| formula | case | method | remark | V(top vacuum) − V(bottom vacuum) [V] |
|---|---|---|---|---|
| monolayer WS2 on a polar monolayer of CuInP2S6 | 2×2 on 1×1 cells, the polar layer strained to fit, the polar layer's dipole away from WS2, which lies on its side without the Cu | HSE06-D3(BJ) on r²SCAN+rVV10 geometries | not checked against measurements | -0.492 |
| monolayer HfS2 supported by a polar CuInP2S6 monolayer | √3×√3-on-1×1 heterostructure, rotation angle θ = 30°, misfit strain in the polar layer, which is polarized away from the HfS2 on its Cu-free side | HSE06-D3(BJ) on r²SCAN+rVV10 geometries | not checked against measurements | -0.514 |